Crystal & Symmetry & Theory & ρ [g/cm^3] & Average nearest-neighbor distance [angstrom] & Unit-cell parameter a [angstrom] & Zr-site bond length averaged over the 6 nearest neighbours [angstrom] \\
\hline
Rb2ZrBr6 & #225 & PBEsol & 4.118 & 2.868 & 10.62 & 2.615 \\